| formula | theory | length of the newly formed Zn–N bond in the first product [angstrom] | Mayer's bond order for the new zinc-nitrogen bond in the first-listed product | first product's Hirshfeld charge on zinc [e] | r_H–Cl (new bond in product 2) [angstrom] | BO_Mayer(H–Cl) of the new bond in product 2 |
|---|---|---|---|---|---|---|
| the gas-phase protolysis ZnCl2 + (CH3)2NNH2 → Zn(CH3N(CH3)NH)Cl + HCl | ωB97X-D3(BJ) | 1.83 | 1.08 | 0.52 | 1.28 | 0.99 |